First-principles data

compound & space group & system & theory & result \\
\hline
C$_{4}$H$_{4}$CuN$_{3}$O$_{3}$ & Pnma, no. 62 & - & r²SCAN+rVV10 & electron m* (∥ a) 1.6 m_e; electron mass parallel to the c-axis 1.8 m_e; electron effective mass m$_{e}$* along the b direction 2.2 m_e \\
Sr$_{2}$GeTeSe$_{5}$ & Cmc2$_{1}$, no. 36 & - & r²SCAN+rVV10 & mean atomic volume 27.8 Å³ per atom \\
CoTaTi$_{4}$ & Cmmm, no. 65 & - & r2SCAN & density of electronic states at ε$_{F}$ 1.00 per eV per atom \\
Cs2UCl2F4 & C2/m & - & r²SCAN+U & splitting between the top valence band and the next same-spin band 0.08 eV; energy spacing ΔE between the α- and β-spin valence-band tops 2.33 eV \\
Cr$_{2}$MoC & Cmcm, no. 63 & - & r2SCAN & bare intraband plasma frequency ħω_p 3.84 eV; minimum principal-axis bare plasma energy ħω_p,min 2.61 eV; fraction of incident sunlight absorbed by an opaque specimen 35 %; T$_{vis}$ of a 10 nm film 14 %; width of the hyperbolic region 0.00 eV; average interband ε₂ between 800 and 2500 nm 66 \\
Na2Sm2Ti3O10 & I4/mmm & - & r2SCAN & bulk elastic modulus 137 GPa \\
Mn5Si3-type Y$_{5}$Si$_{3}$ & - & - & r2SCAN & C$_{abs}$/V of a small sphere in water (400–700 nm) 16 μm²/μm³; C$_{abs}$/V of a small sphere in water (700–1350 nm) 4.7 μm²/μm³ \\
Ir$_{2}$Sr$_{3}$C & C2/c, no. 15 & 193Ir Mössbauer parameters & r2SCAN & isomer shift at Ir nuclei with respect to a metallic Ir absorber 1.96 mm/s \\
Na$_{2}$Ge$_{3}$P$_{3}$ & C2/m, no. 12 & - & r2SCAN & Pugh's ductility index (B/G) 1.61; P-wave velocity V$_{P}$ 4.38 km/s; transverse wave speed c$_{T}$ 2.55 km/s; average elastic wave velocity v$_{m}$ 2.83 km/s; Debye temperature (Θ$_{D}$) 298 K; κ$_{min}$ 0.66 W/m·K \\
LaZnIn3 & I4mm & - & r2SCAN & imaginary part of the dielectric constant due to interband transitions at 3 eV 15; imaginary part of the dielectric constant due to interband transitions at 5 eV 4.9 \\
PtPd$_{2}$Mg$_{5}$ & Pbam, no. 55 & - & r2SCAN & width of the hyperbolic region 0.00 eV; average interband ε₂ between 800 and 2500 nm 52 \\
Cu$_{3}$IrY$_{3}$ & C2/m, no. 12 & - & r2SCAN & plasma frequency 3.07 eV; rms Fermi velocity ⟨v_F²⟩^(1/2) 3.49 ×10⁵ m/s; ρλ 19.6 ×10⁻¹⁶ Ω m²; smallest intraband plasma frequency 2.42 eV; largest intraband plasma frequency 3.81 eV; ρλ product along the best axis 12.9 ×10⁻¹⁶ Ω m² \\
Pd6GeSb2 & P-62m & 121Sb Mössbauer spectrum & r2SCAN & δ(Sb) relative to InSb 0.66 mm/s; electric quadrupole interaction parameter eQV_zz for antimony -5.56 mm/s; electric field gradient V$_{zz}$ at Sb 12.7 ×10²¹ V/m²; η of the EFG at Sb 0.00 \\
Al$_{7}$Mg$_{12}$Sr$_{2}$ & P$\bar{3}$, no. 147 & - & r2SCAN & real part of the relative permittivity at 633 nm -21; imaginary dielectric function ε$_{2}$(633 nm) 32 \\
CoAgS$_{2}$ & R$\bar{3}$m, no. 166 & - & r2SCAN & electric field gradient V$_{zz}$ at Ag -20.3 ×10²¹ V/m²; η of the EFG at Ag 0.00; electric field gradient V$_{zz}$ at Co 3.51 ×10²¹ V/m²; η of the EFG at Co 0.00; Co quadrupolar coupling magnitude 35.6 MHz; highest NQR transition frequency for Co 7.63 MHz \\
Ga$_{2}$InZr & P4/mmm, no. 123 & - & r2SCAN & C$_{abs}$/V of a small sphere in water (400–700 nm) 14 μm²/μm³; C$_{abs}$/V of a small sphere in water (700–1350 nm) 4.2 μm²/μm³ \\
RuCo$_{2}$ZrB & P4/mmm, no. 123 & - & r2SCAN & magnetic moment 0.00 Bohr magnetons per atom \\
MnZnY$_{2}$O$_{6}$ & P2$_{1}$/c, no. 14 & - & r²SCAN+U & modulus of elasticity in shear 83.2 GPa; modulus of elasticity 218 GPa; negative ratio of transverse to axial strain 0.31; density 5.95 g cm⁻³; inverse volume compressibility 189 GPa; universal anisotropy 0.19 \\
Sr2GeS8O28 & P21/c & - & r2SCAN & calculated energy gap 4.48 eV \\
Cu$_{3}$NiO$_{6}$H$_{6}$Br$_{2}$ & R$\bar{3}$m, no. 166 & - & r²SCAN+U & calculated energy gap 1.82 eV \\
calcite-type FeBO3 & R-3c & - & r²SCAN+U & electric field gradient V$_{zz}$ at O -7.42 ×10²¹ V/m²; η of the EFG at O 0.30; O quadrupolar coupling magnitude 4.59 MHz; highest NQR transition frequency for O 1.35 MHz \\
Ir$_{2}$NiFe$_{3}$ & Cmmm, no. 65 & - & r2SCAN & elastic tensor component C$_{44}$ 164 GPa; elastic tensor component C$_{55}$ 163 GPa; elastic tensor component C$_{66}$ 155 GPa \\
MoCo2Ir & Amm2 & - & r2SCAN & bulk elastic modulus 261 GPa \\
Ru$_{2}$BiBa$_{3}$O$_{9}$ & C2/c, no. 15 & - & r2SCAN & mean Ru spin magnetic moment including the spin polarization it induces 2.5 μ_B \\
Bi$_{2}$Ga$_{2}$Ba & I4/mmm, no. 139 & - & r²SCAN+rVV10 & worst-axis ρ$_{0λ}$ 355 ×10⁻¹⁶ Ω m² \\
CaMgPt & Pnma & - & r2SCAN & reflectivity (450 nm) 49 %; reflectivity (550 nm) 65 %; reflectivity (633 nm) 62 %; reflectivity (650 nm) 61 % \\
BiSrBa & F$\bar{4}$3m, no. 216 & - & r²SCAN+rVV10 & bare intraband plasma frequency ħω_p 2.92 eV; lowest plasmon energy 0.93 eV; interband transition threshold 1.04 eV; width of the transparency window above the plasmon 0.11 eV; fraction of incident sunlight absorbed by an opaque specimen 70 %; T$_{vis}$ of a 10 nm film 63 % \\
MoHfO$_{4}$ & I4$_{1}$/amd, no. 141 & - & r²SCAN+U & elastic tensor component C$_{11}$ 594 GPa; elastic tensor component C$_{12}$ 118 GPa; elastic tensor component C$_{13}$ 122 GPa; elastic tensor component C$_{33}$ 588 GPa; elastic tensor component C$_{44}$ 106 GPa; elastic tensor component C$_{66}$ 100 GPa \\
RuMnHf$_{2}$ & P4/mmm, no. 123 & - & r2SCAN & imaginary part of the dielectric constant due to interband transitions at 3 eV 15; imaginary part of the dielectric constant due to interband transitions at 5 eV 11 \\
PtSr$_{2}$Ge$_{3}$ & Pmm2, no. 25 & - & r2SCAN & density of electronic states at ε$_{F}$ 0.34 per eV per atom \\
Y2NiRhAl & Imm2 & - & r2SCAN & density of electronic states at ε$_{F}$ 0.76 per eV per atom \\
SnCdGeBr$_{6}$ & P$\bar{3}$1c, no. 163 & - & r²SCAN+rVV10 & Ge quadrupolar coupling magnitude 2.78 MHz; highest NQR transition frequency for Ge 0.464 MHz; electric field gradient V$_{zz}$ at Br -22.4 ×10²¹ V/m²; η of the EFG at Br 0.60; Br quadrupolar coupling magnitude 167 MHz; highest NQR transition frequency for Br 88.5 MHz \\